{"formula": "ordered In0.75Ga0.25Te", "sg": "I-42m, #121", "xc": "r²SCAN+rVV10", "absorption of a small sphere in water (400 to 700 nm) [μm²/μm³]": 6.0, "absorption of a small sphere in water (700 to 1350 nm) [μm²/μm³]": 0.99}
{"formula": "MgPd2Zn10", "sg": "Fmmm", "xc": "DFT (r2SCAN)", "absorption of a small sphere in water (400 to 700 nm) [μm²/μm³]": 12, "absorption of a small sphere in water (700 to 1350 nm) [μm²/μm³]": 2.2}
{"formula": "Sc5MgAl4", "sg": "P4/mmm, #123", "xc": "DFT (r2SCAN)", "absorption of a small sphere in water (400 to 700 nm) [μm²/μm³]": 16, "absorption of a small sphere in water (700 to 1350 nm) [μm²/μm³]": 3.6}
{"formula": "VMoIr6", "sg": "P-6m2, #187", "xc": "DFT (r2SCAN)", "absorption of a small sphere in water (400 to 700 nm) [μm²/μm³]": 5.5, "absorption of a small sphere in water (700 to 1350 nm) [μm²/μm³]": 2.8}
{"formula": "Sr2Mg2In3", "sg": "Cmcm, #63", "xc": "DFT (r2SCAN)", "absorption of a small sphere in water (400 to 700 nm) [μm²/μm³]": 18, "absorption of a small sphere in water (700 to 1350 nm) [μm²/μm³]": 7.1}
{"formula": "CaIrGaAl3", "sg": "Pmma", "xc": "DFT (r2SCAN)", "absorption of a small sphere in water (400 to 700 nm) [μm²/μm³]": 9.3, "absorption of a small sphere in water (700 to 1350 nm) [μm²/μm³]": 5.8}
{"formula": "Ca2MgPt3Ge4", "sg": "P-4m2", "xc": "DFT (r2SCAN)", "absorption of a small sphere in water (400 to 700 nm) [μm²/μm³]": 29, "absorption of a small sphere in water (700 to 1350 nm) [μm²/μm³]": 6.3}
{"formula": "Hf3TaB4", "sg": "Pm, #6", "xc": "DFT (r2SCAN)", "absorption of a small sphere in water (400 to 700 nm) [μm²/μm³]": 12, "absorption of a small sphere in water (700 to 1350 nm) [μm²/μm³]": 7.0}
{"formula": "ZrPd6Sn", "sg": "P4/mmm, #123", "xc": "DFT (r2SCAN)", "absorption of a small sphere in water (400 to 700 nm) [μm²/μm³]": 11, "absorption of a small sphere in water (700 to 1350 nm) [μm²/μm³]": 3.0}
{"formula": "TaNb6Rh2", "sg": "C2/m, #12", "xc": "DFT (r2SCAN)", "absorption of a small sphere in water (400 to 700 nm) [μm²/μm³]": 12, "absorption of a small sphere in water (700 to 1350 nm) [μm²/μm³]": 2.7}
{"formula": "Au2BiP2", "sg": "Cmcm, #63", "xc": "DFT (r2SCAN)", "absorption of a small sphere in water (400 to 700 nm) [μm²/μm³]": 20, "absorption of a small sphere in water (700 to 1350 nm) [μm²/μm³]": 6.2}
{"formula": "ScNbMo4", "sg": "F-43m, #216", "xc": "DFT (r2SCAN)", "absorption of a small sphere in water (400 to 700 nm) [μm²/μm³]": 8.4, "absorption of a small sphere in water (700 to 1350 nm) [μm²/μm³]": 2.3}
{"formula": "PtAgZn2", "sg": "P4/mmm, #123", "xc": "DFT (r2SCAN)", "absorption of a small sphere in water (400 to 700 nm) [μm²/μm³]": 22, "absorption of a small sphere in water (700 to 1350 nm) [μm²/μm³]": 4.3}
{"formula": "NiRh4CuAl2", "sg": "P4/mmm, #123", "xc": "DFT (r2SCAN)", "absorption of a small sphere in water (400 to 700 nm) [μm²/μm³]": 14, "absorption of a small sphere in water (700 to 1350 nm) [μm²/μm³]": 4.7}
{"formula": "A15 Ti3Ir", "sg": "Pm-3n, #223", "xc": "DFT (r2SCAN)", "absorption of a small sphere in water (400 to 700 nm) [μm²/μm³]": 15, "absorption of a small sphere in water (700 to 1350 nm) [μm²/μm³]": 4.0}
{"formula": "SrMg2Ga4", "sg": "Immm, #71", "xc": "DFT (r2SCAN)", "absorption of a small sphere in water (400 to 700 nm) [μm²/μm³]": 14, "absorption of a small sphere in water (700 to 1350 nm) [μm²/μm³]": 8.2}